First-principles data

Compound, Symmetry, Case, Theory, Remark, Result
HfNI2* dissociation to HfI2* and N* on HfN(100) with mixed Hf/N termination, -, -, harmonic transition-state theory on RPBE//rev-vdW-DF2, -, "log10 of the forward rate constant in s⁻¹ at 200 °C -21.1; log10 of the forward rate constant in s⁻¹ at 300 °C -15.2; log10 of the forward rate constant in s⁻¹ at 400 °C -11.0; log10 k_b (s⁻¹ per site, unit coverages) at 300 °C 6.9"
gas-phase dissociative ionization e⁻ + La(OH)(OiPr)2 → La(OH)(OiPr)⁺ + OiPr + 2 e⁻, -, -, r²SCAN-D4//ωB97X-D3(BJ), not checked against measurements, minimum energy thermochemically required for the reaction at 0 K 9.26 eV
"single HF molecule on suspended 1H-MoS2 monolayer with two V_S, upper and lower face, at the nearest possible sites", -, "dissociated, chemisorbed", r²SCAN+rVV10, "one such state, which may not be the lowest", maximum atomic displacement in the sheet 0.15 Å; net spin magnetisation 2 Bohr magnetons
zincblende zinc sulphide, F-43m, "gold substitutional on zinc (AuZn), μ_tot(q = 0) = 1 μB, μ_tot(q = -1) = 0 μB", DD-r²SCAN + one-dimensional multiphonon theory with HSE06 coupling, "from an extrapolated curve; other routes probably dominate; such values missed their lab check badly, and real capture can be far faster", hole capture cross section by direct multiphonon emission at 300 K for the defect in charge state -1 1.6e-23 cm²